First-principles data

With DFT (PBEsol), we obtain for Ac2 Cl1 N1 O1 (space group P3m1) a lowest Γ-point phonon frequency excluding acoustic modes (imaginary reported as negative) of 83.27 cm^-1.

Calculations on ScNbF8 (space group Amm2) with PET-MAD-S 1.6+D3(BJ) (machine-learned potential) yield a lowest Γ-point phonon frequency excluding acoustic modes (imaginary reported as negative) of 79.30 cm^-1.

With optB88-vdW, we obtain for Cu4 Rh1 Ta1 (space group F-43m) a lowest Γ-point phonon frequency excluding acoustic modes (imaginary reported as negative) of 99.89 cm^-1.

With rev-vdW-DF2, we obtain for Br2 Pb2 Se1 (space group R-3m) a lowest Γ-point phonon frequency excluding acoustic modes (imaginary reported as negative) of 39.49 cm^-1.

Calculations on Be1 Mg4 S5 (space group R3m) with PET-OMat-S (machine-learned potential) yield a lowest Γ-point phonon frequency excluding acoustic modes (imaginary reported as negative) of 48.30 cm^-1.

Calculations on ZrTe3Se (space group Ama2) with DFT (PBEsol) yield a lowest Γ-point phonon frequency excluding acoustic modes (imaginary reported as negative) of 57.75 cm^-1.

Calculations on Ba2YNbO6 (space group Fm-3m) (+2.4% biaxial strain in the (001) plane, other dimensions held) with PET-OMAD-S (machine-learned potential) yield a lowest Γ-point phonon frequency excluding acoustic modes (imaginary reported as negative) of -79.16 cm^-1.

Calculations on Mo4VCo5 (space group P4/mmm) with MACE-MPA-0 (machine-learned potential) yield a lowest Γ-point phonon frequency excluding acoustic modes (imaginary reported as negative) of 56.30 cm^-1.

Calculations on Co3 Nb1 Te4 (space group P-43m) with PET-OMat-S (machine-learned potential) yield a lowest Γ-point phonon frequency excluding acoustic modes (imaginary reported as negative) of 59.18 cm^-1.

With rVV10, we obtain for F6 Fe1 Nb1 (space group Fm-3m) a lowest Γ-point phonon frequency excluding acoustic modes (imaginary reported as negative) of -26.50 cm^-1.

With PET-OMat-S (machine-learned potential), we obtain for Ga1 Mg1 Pd1 (space group I4mm) a lowest Γ-point phonon frequency excluding acoustic modes (imaginary reported as negative) of 134.6 cm^-1.

Calculations on S2 Se1 Zn3 (space group P63mc) with DFT (PBEsol) yield a lowest Γ-point phonon frequency excluding acoustic modes (imaginary reported as negative) of 31.21 cm^-1, a mean clamped-ion dielectric constant of 6.411 and a mean long-wavelength refractive index of 2.532.